cubic copper silver bromide Cu₃AgBr₄ (space group #215) was studied in r2SCAN+D4, where its Δn (ne − no) equals 0.000.

cubic Ga₃BAs₄ (space group #215) was studied in PBE, where its Δn (ne − no) equals 0.000.

cubic Cd₄Se₃S (space group #215) was studied in PBEsol, where its Δn (ne − no) equals 0.000.

Within r2SCAN+D4, cubic copper silver bromide CuAg₃Br₄ (space group #215) is found to have a Δn (ne − no) of 0.000.

cubic zirconium cobalt bismuth antimonide Zr₄Co₄Bi₃Sb (space group #215) was studied in PBE, where its Δn (ne − no) equals 0.000.

cubic zinc cadmium indium oxide ZnCdIn₄O₈ (space group #216) was studied in PBEsol, where its Δn (ne − no) equals 0.000.

Within PBEsol, Li4Zn4As3P (space group P-43m) is found to have a Δn (ne − no) of 0.000.

Ca3MgSe4 (space group Pm-3m) was studied in PBEsol, where its Δn (ne − no) equals 0.000.

Li4Al3GaC4 (space group P-43m) was studied in PBEsol, where its Δn (ne − no) equals 0.000.

Within PBEsol, CsKAgInCl6 (space group F-43m) is found to have a Δn (ne − no) of 0.000.

ZnHgIn4S8 (space group F-43m) was studied in PBE, where its Δn (ne − no) equals 0.000.